DFT results

With r²SCAN, we obtain for monoclinic Ca3Y2TaN6 (space group C2/m, #12) an elastic constant (C46) of -1.5 GPa.
With r²SCAN, we obtain for orthorhombic Pd14AuSb (space group Amm2, #38) a resistivity times mean free path along worst axis of 19.4 ×10⁻¹⁶ Ω m² and a spin polarisation of current of 8 %.
With r²SCAN, we obtain for Ni11In5 (space group P2/m) a mean Bader basin volume (Ni) of 12.5 Å³ and a mean Bader basin volume (In) of 14.9 Å³.
Calculations on orthorhombic BaAl2Se2S2 (space group Cccm, #66) with r2SCAN + spin-orbit coupling yield a valence spin splitting of 0.00 meV, a valence spin splitting coefficient α of 0.00 eV Å, a conduction spin splitting of 0.00 meV and a conduction spin splitting coefficient α of 0.00 eV Å.
With r2SCAN+U, we obtain for orthorhombic Ba4CaCu2O6(CO3) (space group Amm2, #38) (remark: Its Cu is formally divalent, but has no moment here. Opposed spins weren't tried, and may lie lower and have a far wider gap, so this state and its values may be false) a mean Bader charge (Ba) of 1.57 e, a mean Bader charge (Ca) of 1.53 e, a mean Bader charge (Cu) of 0.82 e, a mean Bader charge (C) of 2.31 e and a mean Bader charge (O) of -1.30 e.
With r²SCAN, we obtain for monoclinic La2CoCuAg (space group P21/m, #11) a largest spin moment within a sphere of 1.52 μB.
Calculations on monoclinic Zr2OS3 (space group C2/m, #12) with HSE yield a theoretical band gap of 1.95 eV.
Calculations on Sc3Mg3IrGe2 (space group P-62m) with r²SCAN yield an absorption of a small sphere in water (400 to 700 nm) of 14 μm²/μm³ and an absorption of a small sphere in water (700 to 1350 nm) of 5.6 μm²/μm³.
With r²SCAN, we obtain for tetragonal Pd2TaAl (space group P4/mmm, #123) a quadrupole coupling size (Al) of 0.182 MHz and a highest NQR line (Al) of 0.054 MHz.
Calculations on hexagonal LaPd2In3 (space group P6/mmm, #191) with r²SCAN yield an electrons per atom (filled shells, La 5d) of 2.0, a band centre from the Fermi level (filled shells, La 5d) of -1.90 eV, an electrons per atom (filled shells, La 4f) of 0.1, a band centre from the Fermi level (filled shells, La 4f) of -1.57 eV, an electrons per atom (filled shells, Pd 4d) of 9.3 and a band centre from the Fermi level (filled shells, Pd 4d) of -3.00 eV.
Calculations on tetragonal Pd4Au3Zn (space group I4/mmm, #139) with r²SCAN yield a quadrupole coupling size (Zn) of 1.97 MHz and a highest NQR line (Zn) of 0.590 MHz.
With r²SCAN, we obtain for Ti2CoNiPt2Zn2 (space group P-4m2) a volume of 13.7 Å³ per atom.
With r²SCAN, we obtain for hexagonal Cs3Mn2H9 (space group P63/mmc, #194) an elastic constant (C11) of 22.3 GPa, an elastic constant (C12) of 10.7 GPa, an elastic constant (C13) of 6.2 GPa, an elastic constant (C33) of 23.3 GPa and an elastic constant (C44) of 6.4 GPa.
Calculations on tetragonal CaBi(AsO4)2 (space group I-4, #82) with r²SCAN yield an electrons per atom (filled shells, As 4p) of 1.2, a band centre from the Fermi level (filled shells, As 4p) of -4.88 eV, an electrons per atom (filled shells, O 2p) of 5.0 and a band centre from the Fermi level (filled shells, O 2p) of -2.55 eV.
Calculations on AgTaSe3 (space group Cmcm) with r²SCAN yield a colour CIELAB (L*) of 69, a colour CIELAB (a*) of 1, a colour CIELAB (b*) of -3 and a colour CIELAB (C*) of 3.
With r²SCAN, we obtain for Mn3Ir5 (space group Cmmm) a magnetisation of 0.22 T and a spin polarisation at Fermi level of 49 %.
Calculations on orthorhombic Sr3Zn4 (space group Cmcm, #63) with r²SCAN yield a formation energy of -0.20 eV per atom.
Calculations on triclinic C2H9ClFeN3O3S (space group P-1, #2) with r2SCAN+rVV10 yield a distance to the next valence band of 0.20 eV.
Calculations on orthorhombic ScIrGa4 (space group Cmcm, #63) with r²SCAN yield a states at the Fermi level of 0.31 per eV per atom.
Calculations on triclinic SrCu(SeO4)2 (space group P-1, #2) with r2SCAN+U yield a magnetic moment of 0.08 μB per atom.
Calculations on tetragonal CaNiBN (space group P4/nmm, #129) with r²SCAN yield a formation energy of -0.98 eV per atom.
With r²SCAN, we obtain for tetragonal MgAs2 (space group I4122, #98) an elastic constant (C11) of 52.0 GPa, an elastic constant (C12) of 38.8 GPa, an elastic constant (C13) of 29.2 GPa, an elastic constant (C33) of 89.3 GPa, an elastic constant (C44) of 26.8 GPa and an elastic constant (C66) of 33.8 GPa.
With r²SCAN, we obtain for hexagonal PdCd2Ga (space group P63/mmc, #194) an interband ε2 (3 eV) of 12 and an interband ε2 (5 eV) of 5.1.
With r²SCAN, we obtain for NpRhIr2B2 (space group Cmmm) a volume of 13.4 Å³ per atom.